Simulation summary

Crystal & System & Method & Remark & Result \\
\hline
α-cristobalite SiO2(101) with 4.9 single silanols per nm² & reaction O-Hf(C5H5)(NMe2)2* + H → O-Hf(C5H5)(NMe2)* + HNMe2 (ligand's removal by a hydrogen atom; following O-H* + HfCp(NMe2)3 → O-Hf(C5H5)(NMe2)2* + HNMe2; the grafted Hf is bonded to one O of the surface), 1.63 nm² cell & RPBE//r2SCAN+rVV10 & not checked against measurements & E$_{TS}$ relative to separated reactants -0.14 eV \\
amorphous-phase InGaZnO$_4$ & O atom (bonded to 2 In and 2 Zn; 2.55 Å from the defect) at an O vacancy (charge +2; the missing O was bonded to 3 In and 1 Zn; nearest metals In at 2.2 Å, Zn at 2.3 Å, In at 2.4 Å, In at 2.6 Å and Ga at 3.1 Å) & LAK on r2SCAN geometries & such values missed their lab check; a learned potential made the glass & electric quadrupole coupling constant C_Q of the O-17 nucleus 1.74 MHz \\
gas-phase dissociation GaMe2I → GaMe2 + I & - & PBE0-D3(BJ)//ωB97X-D3(BJ) & not checked against measurements & dissociation energy at 0 K 3.44 eV \\
SiIN(CH$_3$)$_2$* → SiN(CH$_3$)$_2$* + I* on the Si/Ti-terminated C54-TiSi$_2$(131) surface (lattice parameters a < b < c) & - & r2SCAN+rVV10//rev-vdW-DF2 & the same calculation in rev-vdW-DF2 missed its lab check; a bond is so stretched that an adsorbate may be little more than its pieces; the barrier may be far too high, as the path may not begin at the reactant's lowest pose; the path may not begin at the reactant's pose; the saddle is mainly another motion than the bond's breaking & transition-state energy relative to the adsorbed reactant 1.42 eV \\